First-principles data

Ru(cyclo[CCHCHCHCH]) adsorbed on Ru(0001) precovered with 3.9 N per nm², supercell area of 1.02 nm² | optB88-vdW//rev-vdW-DF2 (remark: the same calculation in rev-vdW-DF2 missed its lab check on clean surfaces; the layer rearranges into a higher form than its reference, and a lower one may exist; the search may have missed a lower arrangement of the layer; it binds differently on the clean surface) | change in E_ads with respect to the pristine surface (positive = less strongly bound): 0.63 eV
MoOCl4 on Cl/Mo(110) at an Cl precoverage of 8.0 atoms/nm², supercell area of 1.12 nm² | optB88-vdW//rev-vdW-DF2 (remark: the same calculation in rev-vdW-DF2 missed its lab check on clean surfaces; the layer rearranges into a higher form than its reference, and a lower one may exist; an adsorbed state may be short-lived; it may split as it lands; it binds differently on the clean surface) | change in E_ads with respect to the pristine surface (positive = less strongly bound): 4.55 eV